Calculated properties

a free-standing (001) film of 6 cation layers cut from polar orthorhombic (Pca21) ZrO2 (polar axis c, with 1 HCl taken up on each face per 27 Å² cell, faces named by its polarization as cut) was studied in LDA on r2SCAN+rVV10 geometries (remark: not checked against measurements; the film left that phase as it relaxed, and what it became depends on the search; sensitive to the arrangement of H), where its vacuum level (VL) offset of the +P face with respect to the −P face equals -0.25 eV.
Within PBEsol on r2SCAN+rVV10 geometries, a free-standing (001) film of 2 cation layers cut from polar orthorhombic (Pca21) HfO2 (polar axis c, with 2 H2O taken up on each face per 26 Å² cell, faces named by its polarization as cut) (remark: not checked against measurements; the film left that phase as it relaxed, and what it became depends on the search; sensitive to the arrangement of H) is found to have a vacuum level (VL) offset of the +P face with respect to the −P face of 0.00 eV.
a slab model of the orthorhombic Pca21 Hf$_{0.5}$Zr$_{0.5}$O$_2$ (011) surface (free-standing, 8 cation layers) (polar along c, Hf and Zr ordered in alternate layers, after adsorption of 1 NH$_3$ on each face of the 37 Å² cell) was studied in r2SCAN on r2SCAN+rVV10 geometries (remark: not checked against measurements; it may have no barrier to the lower form; sensitive to the arrangement of H; only metastable), where its vacuum level (VL) offset of the +P face with respect to the −P face equals -2.07 eV.